formula	symmetry	case	method	workfunction [eV]
CaAuInGa(110)	Cmc21	12.5 Å thick	DFT (LDA)	2.8